Computed values

gaseous Co2(CO)8, name: dicobalt octacarbonyl | binary-encounter-Bethe (BEB) theory on Hartree-Fock orbitals with an ωB97M-V threshold (remark: not checked against measurements; its ionization threshold is unsure; Hartree-Fock's electronic state may differ from DFT's) | total cross section for ionization by electron impact at 50 eV: 20.0 Å² | total cross section for ionization by electron impact at 70 eV: 23.3 Å² | total cross section for ionization by electron impact at 100 eV: 24.8 Å² | total cross section for ionization by electron impact at 200 eV: 22.5 Å² | total cross section for ionization by electron impact at 500 eV: 14.8 Å² | total cross section for ionization by electron impact at 1000 eV: 9.47 Å²
gaseous Ru(cod)(CO)3, name: tricarbonyl(1,5-cyclooctadiene)ruthenium | binary-encounter-Bethe (BEB) theory on Hartree-Fock orbitals with an ωB97M-V threshold (remark: not checked against measurements; Hartree-Fock's electronic state may differ from DFT's) | total cross section for ionization by electron impact at 50 eV: 28.3 Å² | total cross section for ionization by electron impact at 70 eV: 30.8 Å² | total cross section for ionization by electron impact at 100 eV: 30.6 Å² | total cross section for ionization by electron impact at 200 eV: 25.2 Å² | total cross section for ionization by electron impact at 500 eV: 15.2 Å² | total cross section for ionization by electron impact at 1000 eV: 9.30 Å²
gaseous Ga(NH2)2, name: diamidogallium | binary-encounter-Bethe (BEB) theory on Hartree-Fock orbitals with an ωB97M-V threshold (remark: not checked against measurements) | total cross section for ionization by electron impact at 50 eV: 7.66 Å² | total cross section for ionization by electron impact at 70 eV: 8.15 Å² | total cross section for ionization by electron impact at 100 eV: 8.01 Å² | total cross section for ionization by electron impact at 200 eV: 6.59 Å² | total cross section for ionization by electron impact at 500 eV: 4.11 Å² | total cross section for ionization by electron impact at 1000 eV: 2.59 Å²
gaseous HfI2, name: hafnium diiodide | binary-encounter-Bethe (BEB) theory on Hartree-Fock orbitals with an ωB97M-V threshold (remark: not checked against measurements; Hartree-Fock's electronic state may differ from DFT's; spin-contaminated) | total cross section for ionization by electron impact at 50 eV: 15.6 Å² | total cross section for ionization by electron impact at 70 eV: 15.2 Å² | total cross section for ionization by electron impact at 100 eV: 13.8 Å² | total cross section for ionization by electron impact at 200 eV: 10.1 Å² | total cross section for ionization by electron impact at 500 eV: 5.54 Å² | total cross section for ionization by electron impact at 1000 eV: 3.27 Å²
gaseous ZrF2(NMe2), name: (dimethylamido)difluorozirconium | binary-encounter-Bethe (BEB) theory on Hartree-Fock orbitals with an ωB97M-V threshold (remark: not checked against measurements; Hartree-Fock's electronic state may differ from DFT's) | total cross section for ionization by electron impact at 50 eV: 11.9 Å² | total cross section for ionization by electron impact at 70 eV: 13.0 Å² | total cross section for ionization by electron impact at 100 eV: 13.1 Å² | total cross section for ionization by electron impact at 200 eV: 11.0 Å² | total cross section for ionization by electron impact at 500 eV: 6.79 Å² | total cross section for ionization by electron impact at 1000 eV: 4.20 Å²
gaseous Ti(C5Me5), name: (pentamethylcyclopentadienyl)titanium | binary-encounter-Bethe (BEB) theory on Hartree-Fock orbitals with an ωB97M-V threshold (remark: not checked against measurements; Hartree-Fock's electronic state may differ from DFT's; a ground state's spin is unsure) | total cross section for ionization by electron impact at 50 eV: 27.1 Å² | total cross section for ionization by electron impact at 70 eV: 28.2 Å² | total cross section for ionization by electron impact at 100 eV: 27.2 Å² | total cross section for ionization by electron impact at 200 eV: 21.3 Å² | total cross section for ionization by electron impact at 500 eV: 12.5 Å² | total cross section for ionization by electron impact at 1000 eV: 7.56 Å²
gaseous AlMe(NEt2), name: (diethylamido)(methyl)aluminium | binary-encounter-Bethe (BEB) theory on Hartree-Fock orbitals with an ωB97M-V threshold (remark: not checked against measurements) | total cross section for ionization by electron impact at 50 eV: 18.4 Å² | total cross section for ionization by electron impact at 70 eV: 19.2 Å² | total cross section for ionization by electron impact at 100 eV: 18.5 Å² | total cross section for ionization by electron impact at 200 eV: 14.4 Å² | total cross section for ionization by electron impact at 500 eV: 8.34 Å² | total cross section for ionization by electron impact at 1000 eV: 5.02 Å²
gaseous BEtCl, name: chloro(ethyl)boron | binary-encounter-Bethe (BEB) theory on Hartree-Fock orbitals with an ωB97M-V threshold (remark: not checked against measurements) | total cross section for ionization by electron impact at 50 eV: 9.99 Å² | total cross section for ionization by electron impact at 70 eV: 10.5 Å² | total cross section for ionization by electron impact at 100 eV: 10.1 Å² | total cross section for ionization by electron impact at 200 eV: 7.90 Å² | total cross section for ionization by electron impact at 500 eV: 4.56 Å² | total cross section for ionization by electron impact at 1000 eV: 2.75 Å²
gaseous Nb(NtBu)Br, name: bromo(tert-butylimido)niobium | binary-encounter-Bethe (BEB) theory on Hartree-Fock orbitals with an ωB97M-V threshold (remark: not checked against measurements; Hartree-Fock's electronic state may differ from DFT's) | total cross section for ionization by electron impact at 50 eV: 20.6 Å² | total cross section for ionization by electron impact at 70 eV: 21.5 Å² | total cross section for ionization by electron impact at 100 eV: 20.7 Å² | total cross section for ionization by electron impact at 200 eV: 16.2 Å² | total cross section for ionization by electron impact at 500 eV: 9.40 Å² | total cross section for ionization by electron impact at 1000 eV: 5.68 Å²
gaseous ZnEt(NEtMe), name: ethyl(ethylmethylamido)zinc | binary-encounter-Bethe (BEB) theory on Hartree-Fock orbitals with an ωB97M-V threshold (remark: not checked against measurements) | total cross section for ionization by electron impact at 50 eV: 17.7 Å² | total cross section for ionization by electron impact at 70 eV: 18.9 Å² | total cross section for ionization by electron impact at 100 eV: 18.6 Å² | total cross section for ionization by electron impact at 200 eV: 15.1 Å² | total cross section for ionization by electron impact at 500 eV: 9.17 Å² | total cross section for ionization by electron impact at 1000 eV: 5.68 Å²
gaseous Ga(vinyl)2, name: divinylgallium | binary-encounter-Bethe (BEB) theory on Hartree-Fock orbitals with an ωB97M-V threshold (remark: not checked against measurements) | total cross section for ionization by electron impact at 50 eV: 12.6 Å² | total cross section for ionization by electron impact at 70 eV: 13.1 Å² | total cross section for ionization by electron impact at 100 eV: 12.6 Å² | total cross section for ionization by electron impact at 200 eV: 9.97 Å² | total cross section for ionization by electron impact at 500 eV: 5.96 Å² | total cross section for ionization by electron impact at 1000 eV: 3.69 Å²
gaseous InH(NMe3), name: hydrido(trimethylamine)indium | binary-encounter-Bethe (BEB) theory on Hartree-Fock orbitals with an ωB97M-V threshold (remark: not checked against measurements) | total cross section for ionization by electron impact at 50 eV: 14.7 Å² | total cross section for ionization by electron impact at 70 eV: 15.4 Å² | total cross section for ionization by electron impact at 100 eV: 14.9 Å² | total cross section for ionization by electron impact at 200 eV: 11.9 Å² | total cross section for ionization by electron impact at 500 eV: 7.09 Å² | total cross section for ionization by electron impact at 1000 eV: 4.34 Å²
gaseous SiH(OEt)2, name: diethoxohydridosilicon | binary-encounter-Bethe (BEB) theory on Hartree-Fock orbitals with an ωB97M-V threshold (remark: not checked against measurements) | total cross section for ionization by electron impact at 50 eV: 15.3 Å² | total cross section for ionization by electron impact at 70 eV: 16.5 Å² | total cross section for ionization by electron impact at 100 eV: 16.3 Å² | total cross section for ionization by electron impact at 200 eV: 13.2 Å² | total cross section for ionization by electron impact at 500 eV: 7.84 Å² | total cross section for ionization by electron impact at 1000 eV: 4.78 Å²
gaseous P(NH2), name: amidophosphorus | binary-encounter-Bethe (BEB) theory on Hartree-Fock orbitals with an ωB97M-V threshold (remark: not checked against measurements; a ground state's spin is unsure) | total cross section for ionization by electron impact at 50 eV: 6.21 Å² | total cross section for ionization by electron impact at 70 eV: 6.34 Å² | total cross section for ionization by electron impact at 100 eV: 5.99 Å² | total cross section for ionization by electron impact at 200 eV: 4.57 Å² | total cross section for ionization by electron impact at 500 eV: 2.60 Å² | total cross section for ionization by electron impact at 1000 eV: 1.56 Å²
gaseous TiMeCl, name: chloro(methyl)titanium | binary-encounter-Bethe (BEB) theory on Hartree-Fock orbitals with an ωB97M-V threshold (remark: not checked against measurements; Hartree-Fock's electronic state may differ from DFT's) | total cross section for ionization by electron impact at 50 eV: 9.86 Å² | total cross section for ionization by electron impact at 70 eV: 10.3 Å² | total cross section for ionization by electron impact at 100 eV: 9.90 Å² | total cross section for ionization by electron impact at 200 eV: 7.80 Å² | total cross section for ionization by electron impact at 500 eV: 4.56 Å² | total cross section for ionization by electron impact at 1000 eV: 2.76 Å²
gaseous Sb(vinyl)2, name: divinylantimony | binary-encounter-Bethe (BEB) theory on Hartree-Fock orbitals with an ωB97M-V threshold (remark: not checked against measurements) | total cross section for ionization by electron impact at 50 eV: 14.0 Å² | total cross section for ionization by electron impact at 70 eV: 14.3 Å² | total cross section for ionization by electron impact at 100 eV: 13.5 Å² | total cross section for ionization by electron impact at 200 eV: 10.3 Å² | total cross section for ionization by electron impact at 500 eV: 5.85 Å² | total cross section for ionization by electron impact at 1000 eV: 3.50 Å²
gaseous Ga(NEt2)3, name: tris(diethylamido)gallium | binary-encounter-Bethe (BEB) theory on Hartree-Fock orbitals with an ωB97M-V threshold (remark: not checked against measurements) | total cross section for ionization by electron impact at 50 eV: 38.2 Å² | total cross section for ionization by electron impact at 70 eV: 40.9 Å² | total cross section for ionization by electron impact at 100 eV: 40.1 Å² | total cross section for ionization by electron impact at 200 eV: 32.2 Å² | total cross section for ionization by electron impact at 500 eV: 19.2 Å² | total cross section for ionization by electron impact at 1000 eV: 11.7 Å²
gaseous Ir(CNMe), name: (methyl isocyanide)iridium | binary-encounter-Bethe (BEB) theory on Hartree-Fock orbitals with an ωB97M-V threshold (remark: not checked against measurements; Hartree-Fock's electronic state may differ from DFT's) | total cross section for ionization by electron impact at 50 eV: 12.6 Å² | total cross section for ionization by electron impact at 70 eV: 13.1 Å² | total cross section for ionization by electron impact at 100 eV: 12.7 Å² | total cross section for ionization by electron impact at 200 eV: 10.1 Å² | total cross section for ionization by electron impact at 500 eV: 5.98 Å² | total cross section for ionization by electron impact at 1000 eV: 3.64 Å²
gaseous GaEt2, name: diethylgallium | binary-encounter-Bethe (BEB) theory on Hartree-Fock orbitals with an ωB97M-V threshold (remark: not checked against measurements) | total cross section for ionization by electron impact at 50 eV: 14.1 Å² | total cross section for ionization by electron impact at 70 eV: 14.8 Å² | total cross section for ionization by electron impact at 100 eV: 14.3 Å² | total cross section for ionization by electron impact at 200 eV: 11.3 Å² | total cross section for ionization by electron impact at 500 eV: 6.73 Å² | total cross section for ionization by electron impact at 1000 eV: 4.15 Å²
gaseous Co(NH2), name: amidocobalt | binary-encounter-Bethe (BEB) theory on Hartree-Fock orbitals with an ωB97M-V threshold (remark: not checked against measurements; Hartree-Fock's electronic state may differ from DFT's; spin-contaminated) | total cross section for ionization by electron impact at 50 eV: 5.80 Å² | total cross section for ionization by electron impact at 70 eV: 6.06 Å² | total cross section for ionization by electron impact at 100 eV: 5.94 Å² | total cross section for ionization by electron impact at 200 eV: 4.98 Å² | total cross section for ionization by electron impact at 500 eV: 3.17 Å² | total cross section for ionization by electron impact at 1000 eV: 2.01 Å²
gaseous TaCl3(OMe), name: trichloro(methoxo)tantalum | binary-encounter-Bethe (BEB) theory on Hartree-Fock orbitals with an ωB97M-V threshold (remark: not checked against measurements; Hartree-Fock's electronic state may differ from DFT's) | total cross section for ionization by electron impact at 50 eV: 15.9 Å² | total cross section for ionization by electron impact at 70 eV: 17.0 Å² | total cross section for ionization by electron impact at 100 eV: 16.6 Å² | total cross section for ionization by electron impact at 200 eV: 13.2 Å² | total cross section for ionization by electron impact at 500 eV: 7.79 Å² | total cross section for ionization by electron impact at 1000 eV: 4.73 Å²
gaseous Sb(SH)2, name: bis(sulfanyl)antimony | binary-encounter-Bethe (BEB) theory on Hartree-Fock orbitals with an ωB97M-V threshold (remark: not checked against measurements) | total cross section for ionization by electron impact at 50 eV: 12.8 Å² | total cross section for ionization by electron impact at 70 eV: 12.7 Å² | total cross section for ionization by electron impact at 100 eV: 11.6 Å² | total cross section for ionization by electron impact at 200 eV: 8.48 Å² | total cross section for ionization by electron impact at 500 eV: 4.66 Å² | total cross section for ionization by electron impact at 1000 eV: 2.75 Å²
gaseous GeH2(tBu), name: (tert-butyl)dihydridogermanium | binary-encounter-Bethe (BEB) theory on Hartree-Fock orbitals with an ωB97M-V threshold (remark: not checked against measurements) | total cross section for ionization by electron impact at 50 eV: 14.4 Å² | total cross section for ionization by electron impact at 70 eV: 15.0 Å² | total cross section for ionization by electron impact at 100 eV: 14.3 Å² | total cross section for ionization by electron impact at 200 eV: 11.1 Å² | total cross section for ionization by electron impact at 500 eV: 6.34 Å² | total cross section for ionization by electron impact at 1000 eV: 3.80 Å²
gaseous BF2(NH3), name: amminedifluoroboron | binary-encounter-Bethe (BEB) theory on Hartree-Fock orbitals with an ωB97M-V threshold (remark: not checked against measurements) | total cross section for ionization by electron impact at 50 eV: 5.60 Å² | total cross section for ionization by electron impact at 70 eV: 6.35 Å² | total cross section for ionization by electron impact at 100 eV: 6.57 Å² | total cross section for ionization by electron impact at 200 eV: 5.73 Å² | total cross section for ionization by electron impact at 500 eV: 3.64 Å² | total cross section for ionization by electron impact at 1000 eV: 2.28 Å²